low-density amorphous InGaZnO4 (5.53 g/cm³), O atom (bonded to 1 Ga and 2 Zn; 2.56 Å from the defect) at an O vacancy (charge +2; the missing O was bonded to 1 Ga and 2 Zn; nearest metals Zn at 2.2 Å, Ga at 2.3 Å, Zn at 2.5 Å, Zn at 3.1 Å and Ga at 3.7 Å) by HSE06 on r2SCAN geometries (remark: such values missed their lab check; a learned potential made the glass) => electric quadrupole coupling constant C_Q of the O-17 nucleus 4.73 MHz